According to r²SCAN, orthorhombic As1 Ta2 W2 (space group Imm2, No. 44) has a computed band gap of 0.00 eV. According to r2SCAN+rVV10, BaGe2Se5 (space group Fd-3m) has a density of 4.70 g/cm³, an energy above competing phases of 18 meV/atom and a cohesive energy of 3.84 eV/atom. According to r2SCAN+rVV10, rhombohedral Ge2 Sb1 Te4 (space group R-3m, No. 166) has a volume of 29.4 Å³/atom. At the r²SCAN level, orthorhombic Ba1 Cu2 Ge1 S2 Se2 (space group Ama2, No. 40) shows a density of 4.90 g/cm³, an energy above competing phases of 8 meV/atom and a cohesive energy of 3.99 eV/atom. According to r²SCAN, hexagonal Al12 V1 (space group P6<sub>3</sub>/m, No. 176) has a shear modulus of 32 GPa and a Young's modulus of 86 GPa. According to r²SCAN, the (103) surface of Zr6ON2 (space group Pnnm) has a surface energy of 2.02 J/m2. At the r²SCAN level, monoclinic Ga1 Li1 N4 Sr2 Zn2 (space group Cm, No. 8) shows a density of 5.51 g/cm³, an energy above competing phases of 46 meV/atom and a cohesive energy of 3.57 eV/atom. According to HSE06, tetragonal Sb2 Sr9 Te6 (space group P-4m2, No. 115) has a computed least direct gap of 1.02 eV. According to DD-RSH-CAM with spin-orbit coupling, hexagonal S5 Te1 W3 (space group P-62m, No. 189) has a computed excess of the least direct gap over the band gap by DD-RSH-CAM of 0.00 eV. According to r2SCAN+rVV10, orthorhombic As2 Ga1 Li1 Zn1 (space group I2<sub>1</sub>2<sub>1</sub>2<sub>1</sub>, No. 24) has a density of 5.05 g/cm³ and a cohesive energy of 2.98 eV/atom. At the the study of doping limits (r2SCAN, against HSE06's band edges) level, hexagonal Cu1 Ge1 Ho3 S7 (space group P6<sub>3</sub>, No. 173) shows a p-type doping limit above the valence-band top of 0.22 eV, a n-type doping limit below the conduction-band bottom of 0.97 eV and a lower doping limit of 0.22 eV. At the r²SCAN level, monoclinic Hf5 N12 Ta3 (space group Pm, No. 6) shows a net moment of 0.00 μB/atom.